Q: What does r²SCAN+rVV10 give for the reaction SnCl3* + H* → SnCl2* + HCl(g) (elimination from an adsorbed fragment; the group's Cl leaves with the other site's H, and its Sn atom bonds to that site) at two bonded surface atoms (Ge-SnCl3 and Ge-H) on Si(110) with all other surface sites terminated by H (1.25 nm² cell)?
A: The length of the newly formed Sn–Ge bond in the product is 2.65 Å.